First-principles data

Calculations on Hf4ZrVN4 (Cm) with PBEsol yield an enthalpy of formation of -1.48 eV per atom.
Calculations on W17O47 (P2/m) with MS-B86bl (remark: doubtful: it includes the strain energy of another functional's geometry) yield an enthalpy of formation of -1.91 eV per atom.